DFT results

non-crystalline InGaZnO4 formed by cooling at 270 kelvin per picosecond, O atom (neighbours Ga at 1.87 Å (which has 4 O), Ga at 2.04 Å (5 O), Zn at 2.24 Å (5 O), In at 2.25 Å (6 O), Zn at 2.48 Å (3 O); 3.72 Å from the defect) at an O vacancy (charge 0; the missing O was bonded to 1 In and 2 Zn; nearest metals Zn at 1.4 Å, In at 1.7 Å, Zn at 1.8 Å, In at 3.2 Å and Zn at 3.5 Å)
functional: HSE06 ΔSCF on r²SCAN geometries
remark: not checked against measurements; a learned potential made the glass; the structure isn't a minimum in HSE06
O 1s binding energy relative to the average for oxygen in the defect-free film: 0.41 eV

amorphous mixed oxide of indium, gallium and zinc in the atomic proportions 4:1:1, O atom (neighbours Zn at 1.93 Å (which has 4 O), In at 2.07 Å (5 O), In at 2.16 Å (5 O); 2.56 Å from the defect) at interstitial H (charge -1; as H on metal; nearest metals In at 1.9 Å, Zn at 2.0 Å, In at 2.0 Å, Ga at 3.2 Å and In at 3.5 Å)
functional: r²SCAN ΔSCF
remark: not checked against measurements; a learned potential made the glass; usually not the lowest form at this charge; without the cell's charged background, about 0.2 eV higher per unit of positive charge
O 1s binding energy relative to the average for oxygen in the defect-free film: -0.81 eV

monoclinic ZrO2 (P21/c), Al on Zr's site next to interstitial F, charge -2, on the O site with 3 Zr at 2.05 to 2.16 Å, atom: O with 1 Al at 1.83 Å, 2 Zr at 2.07 to 2.09 Å and 1 F at 2.39 Å, 1.8 Å from the defect
functional: r²SCAN ΔSCF
remark: such values missed their lab check
O 1s binding energy shift with respect to the corresponding site in the pristine bulk: -0.33 eV
ΔE_B(O 1s) relative to the perfect-crystal O site average: -0.55 eV
initial-state O 1s binding-energy shift with respect to the corresponding site in the pristine crystal: -0.59 eV
final-state contribution to the O 1s core-level shift relative to the same site in the perfect crystal: 0.26 eV

amorphous Al2O3 between Mo(110) electrodes with 6.2 more O per nm², O atom (bonded to 2 Al at 1.70 to 1.85 Å and 1 Mg at 1.98 Å; bonded to the added Mg; 3.3 Å into the amorphous Al2O3 from the electrode's outer plane) at Mg on Al's site (2.5 Å into the amorphous Al2O3 from the electrode's outer plane) in a stack
functional: LAK ΔSCF on r²SCAN geometries
remark: atoms' shifts narrowly missed their lab check; one small model of the interface; the stack has a lower, rebuilt form; the shift's zero is unsure by a few tenths of an eV
O 1s XPS chemical shift from the mean binding energy 3–5.5 Å from the metal electrode in defect-free amorphous Al2O3: -1.43 eV